Simulation summary

| compound | system | functional | remark | result |
|---|---|---|---|---|
| monoclinic HfO2 | complex formed by barium incorporated on the hafnium sublattice and an oxygen monovacancy, 3-coordinate O site, mean O–Hf bond length 2.08 Å, spin-only moments 0 μB (charge -2) and 1 μB (charge -3) | HSE06 | from an extrapolated curve; such values missed their lab check | Franck–Condon relaxation energy in charge state -3 after a vertical transition from charge state -2 0.74 eV; Huang-Rhys parameter for charge state -3, from the relaxed geometry of charge state -2 18 |
| 4H-SiC | aluminum incorporated on the carbon sublattice, at the k site of C, total magnetic moment 0 μ_B for q = +5 and 1 μ_B for q = +4 | HISS | it has rearranged away from the named sites; an unsure charge correction; such values missed their lab check | Franck–Condon relaxation energy in charge state +5 after a vertical transition from charge state +4 0.50 eV; Huang-Rhys parameter for charge state +5, from the relaxed geometry of charge state +4 8.4; effective phonon frequency ħΩ for charge state +5 in the +5/+4 configuration coordinate diagram 54 meV; Franck–Condon relaxation energy in charge state +4 after a vertical transition from charge state +5 0.50 eV; Huang-Rhys parameter for charge state +4, from the relaxed geometry of charge state +5 8.3; effective phonon frequency ħΩ for charge state +4 in the +5/+4 configuration coordinate diagram 54 meV |